Simulation summary

compound; symmetry; method; result
KNdSiSe4; P2_1, #4; r2SCAN+rVV10; "number of 3p electrons per potassium atom in filled states 6.0; band center ε_3p − E_VBM of occupied K states -13.23 eV; number of 5d electrons per neodymium atom in filled states 1.8; number of 3p electrons per silicon atom in filled states 2.3; number of 4p electrons per selenium atom in filled states 4.7; band center ε_4p − E_VBM of occupied Se states -1.83 eV"
indium vanadium oxide (In3VO6); R-3, #148; r2SCAN+U; "Vzz(In) -5.89 ×10²¹ V/m²; EFG asymmetry (In) 0.69; size of the In NMR quadrupolar coupling CQ 110 MHz; highest ν_NQR(In) 17.6 MHz"
rubidium lead palladium fluoride (RbPbPdF6); Imma, #74; r²SCAN; separation of the two highest valence bands in the VBM spin channel 0.00 eV
Ca4Ag2Ge; R-3m; r²SCAN; electronic DOS at the Fermi energy 0.29 per eV per atom
YTaGa intermetallic; P4/nmm, #129; r²SCAN; "mean Bader basin volume V_Bader of Y 17.3 Å³; mean Bader basin volume V_Bader of Ta 20.0 Å³; mean Bader basin volume V_Bader of Ga 28.0 Å³"
thallium copper plutonium selenide (TlCuPu2Se4); Cmcm, #63; r2SCAN+rVV10; magnitude of the Pu spin magnetic moment with spin-orbit coupling 4.59 μ_B
rubidium sodium plutonium oxide (Rb2NaPu3O12); R-3m, #166; r²SCAN; "first-neighbor distance r(Pu–O) 1.80 Å; first-neighbor distance r(Na–O) 2.38 Å; first-neighbor distance r(Rb–O) 3.15 Å"
NaAg(CN)2; C2/c, #15; r²SCAN; "hull distance 230 meV atom⁻¹; cohesive energy (E_coh) 4.81 eV atom⁻¹; density 2.95 g/cm³"
copper titanium nitride (CuTi6N4); Cmcm, #63; r²SCAN; "mean Bader basin volume V_Bader of Cu 20.0 Å³; mean Bader basin volume V_Bader of Ti 9.3 Å³; mean Bader basin volume V_Bader of N 11.5 Å³"
scandium chromium bromide (ScCrBr6); P-31c, #163; r2SCAN+U+rVV10; separation of the two highest valence bands in the VBM spin channel 0.00 eV
La2Pd3AuGa4; P-4m2; r²SCAN; "lightness in the CIE L*a*b* color space 82; redness (a*) 0.00; yellowness (b*) 10; chroma in the CIE L*a*b* colour space 10"
C8H6BrNS2; P2_1, #4; r2SCAN+rVV10 shifted to the HSE06 gap; "threshold energy for direct absorption of 1 per micrometer 4.02 eV; computed absorption edge offset above Eg 0.27 eV; threshold energy for direct absorption of 10 per micrometer 4.02 eV; direct absorption coefficient at 589 nm 0.00 per μm; ideal solar conversion efficiency of a 0.5 micron thick PV cell without phonon-assisted absorption 0.0 %"
gallium orthophosphate; I-4, #82; r²SCAN; me* 0.56 m0
Co5FeS8; F-43m; r²SCAN; "Bader partial charge averaged over Co sites 0.82 e; Bader partial charge averaged over Fe sites 1.02 e; Bader partial charge averaged over S sites -0.64 e"
ZrRhZnIn intermetallic; F-43m, #216; r²SCAN; "Bader partial charge averaged over Zr sites 1.47 e; Bader partial charge averaged over Rh sites -1.40 e; Bader partial charge averaged over Zn sites -0.21 e; Bader partial charge averaged over In sites 0.14 e"
Zr2VCo2 intermetallic; Immm, #71; r²SCAN; "Im ε_inter at ħω = 0.5 eV 77; Im ε_inter at ħω = 0.75 eV 68; Im ε_inter at ħω = 1 eV 53; Im ε_inter at ħω = 1.25 eV 38; Im ε_inter at ħω = 1.5 eV 33; Im ε_inter at ħω = 2 eV 33"